{"formula": "bond-breaking step RhCl3* → RhCl2* + Cl* on oxygen-precovered rhodium (111), 9.9 O nm⁻²", "case": "slab cell with a surface area of 1.01 nm²", "xc": "rev-vdW-DF2", "remark": "this method missed its lab check on clean surfaces' barriers; the layer rearranges into a higher form than its reference, and a lower one may exist; the search may have missed a lower arrangement of the layer; the clean surface's value is doubtful", "energy of the transition state less that on the clean surface, both relative to the gas [eV]": 2.71}
{"formula": "N2H4* → NH2NH* + H* on Ru(0001) with 3.1 Me-amd per nm²", "case": "1.59 nm² cell, Me-amd: N,N'-dimethylacetamidinate", "xc": "r²SCAN+rVV10//rev-vdW-DF2", "remark": "the same calculation in rev-vdW-DF2 missed its lab check on clean surfaces' barriers; the clean surface's cell may differ in width", "energy of the transition state less that on the clean surface, both relative to the gas [eV]": 0.95}
{"formula": "reaction Mo(C6H6)2* + O* → Mo(cyclo[CCHCHCHCHCH])(C6H6)* + OH* on Mo(110) precovered with 9.1 O per nm²", "case": "slab cell with a surface area of 1.75 nm²", "xc": "optB88-vdW//rev-vdW-DF2", "remark": "the same calculation in rev-vdW-DF2 missed its lab check on clean surfaces' barriers; the barrier may be far too high, as the path may not begin at the reactant's lowest pose; the clean surface's cell may differ in width", "energy of the transition state less that on the clean surface, both relative to the gas [eV]": 0.81}
{"formula": "the reaction CH3CH(CH3)OH* → CH3C(CH3)OH* + H* on Ir(111) precovered with 1.9 (MeCp) per nm²", "case": "1.61 nm² cell", "xc": "r²SCAN+rVV10//rev-vdW-DF2", "remark": "the same calculation in rev-vdW-DF2 missed its lab check on clean surfaces' barriers; it binds differently on the clean surface; the clean surface's cell may differ in width", "energy of the transition state less that on the clean surface, both relative to the gas [eV]": 0.15}